bare Ru(0001) slab, tetrakis(tert-butoxo)hafnium adsorbed on a full inhibitor layer of bis(dimethylamino)dimethylsilane (bound by SiMe2(NMe2)2 → SiC6H17N2* + ½ H2; 1.9 per nm²), less one molecule per cell,, lateral cell area: 1.57 nm² | r2SCAN+rVV10 (remark: not checked against measurements) | non-dissociative adsorption energy (negative if bound): -1.44 eV
(001)-oriented polar orthorhombic Hf<sub>0.5</sub>Zr<sub>0.5</sub>O<sub>2</sub> (space group Pca2_1) between short-circuited (110)-oriented tungsten electrodes, 8 cation planes thick, ordered alloy, bcc W strained to fit the film, abrupt single-domain model, polarization counted from cubic fluorite, with 1/2 O removed and 1/2 F added for each outermost cation at its top interface, polarized toward the top interface | PBEsol on r2SCAN+rVV10 geometries (remark: not checked against measurements; includes any change in the interface's reconstruction) | energy change from the stoichiometric interface (relative to O2 and F2 at 0 K, uncorrected): 0.41 eV per O replaced
Cu2O(100) with 5.6 bridging OH per nm² (a model of copper's native oxide), carrying the product of O-H* + Ru(PhEt)(Et-chd) → O-Ru(PhEt)(Et-chd·H)*, H2 adsorbed, lateral cell area: 1.43 nm² | rev-vdW-DF2//r2SCAN+rVV10 (remark: not checked against measurements) | non-dissociative adsorption energy (negative if bound): -0.09 eV
gaseous Ti(C5Me5)(NEtMe)3 | PBE0-D3(BJ) | shortest centre–ligand Ti–C bond length: 2.398 angstrom | longest titanium-carbon distance from centre to ligand: 2.465 angstrom | d_Ti-N (central atom-ligand bond): 1.928 angstrom | IAO net atomic charge on the central titanium atom: 1.30 e | q<sub>Bader</sub>(Ti), central atom: 2.04 e